Calculated properties

Calculations on Te replacing Br (TeBr) in CsCl-type cesium bromide (Pm-3m) (sublattice concentration 1/16) with PBE+D3 yield a total spin moment per cell of 1 Bohr magnetons and a maximum local spin moment of 0.329 Bohr magnetons.
With PBE, we obtain for the (001) surface plane of AlMnCrSb (P21) (t_film = 9.9 Å) a surface energy of 0.9 J/m^2.
Calculations on ZrTiSrBaO6 (Pmmm) with rigid-ion Morse (force field) yield a Voigt–Reuss–Hill shear modulus of 95.28 GPa, a Young's modulus E in the Hill approximation of 241.3 GPa and a highest zone-center phonon frequency of the computed cell of 900.9 1/cm.
Calculations on a sheet of Ga8Se5Te2S with r²SCAN yield an IP of 5.9 eV.
With PBE, we obtain for a neutral Cs vacancy (site 2 of 2) in Cs2Rb2Cl3Br (Pmm2) (under +0.8% of biaxial strain in the (100) plane ({110} on the underlying tetragonal axes), 32-atom cell) a total spin moment per cell of 0.940 Bohr magnetons and a maximum local spin moment of 0.120 Bohr magnetons.
With PET-OMat-S+D3(BJ) (machine-learned potential), we obtain for a sheet of GeSSe (P3m1) (4 layers) a cleaving energy of 0.3 J/m^2.
With PBEsol, we obtain for the (001) surface plane of orthorhombic perovskite strontium zirconate (Pnma) (t_film = 8.6 Å) a ⟨d_NN⟩ of 2.111 Å, a film thickness t from the outermost nuclear positions of 7.566 Å and a shortest nearest-neighbor distance of 1.920 Å.
With SevenNet-0 (machine-learned potential), we obtain for Sc substituting for Hf in Hf3InN4 (Pm-3m) (1 in 24) a substitution energy E_sub of -0.9 eV.